[transition-state theory on r²SCAN+rVV10 (no better than guessing on published processes)] bare Co(0001) versus amorphous SiO2 with 4.1 OH per nm², initial uptake of HfCl4 with no inhibitor, precursor at 10 Pa (remark: this method missed its lab check on sticking probabilities; first steps on ideal surfaces, not a film's selectivity; one patch of a glass that a learned potential made; the slab has a lower form; this approach missed its lab check on selectivity; uptake on Co(0001) may be too high): log10 of the relative uptake rate on Co(0001) versus SiO2 at 150 °C = 0.0, log10 of the relative uptake rate on Co(0001) versus SiO2 at 250 °C = 0.0, log10 of the relative uptake rate on Co(0001) versus SiO2 at 350 °C = 0.0